Calculated properties

compound  symmetry  functional  volume per atom [Å^3/atom]
CsTlTeSe4  Cm  GGA-PBEsol  31